{"compound": "MnSnSb₂O₈", "space_group": "Cmmm, No. 65", "system": "(010) facet, outermost layer 2 O, subsurface MnSnSb₂O₄", "method": "r²SCAN", "outward displacement of the outermost O atoms relative to the slab centre [Å]": 0.02}
{"compound": "UPdSb", "space_group": "P63/mmc", "system": "(10-12) surface, ending in PdSb over 2 U", "method": "r²SCAN", "outward displacement of the outermost Sb atoms relative to the slab centre [Å]": 0.02, "outward displacement of the outermost Pd atoms relative to the slab centre [Å]": -0.74}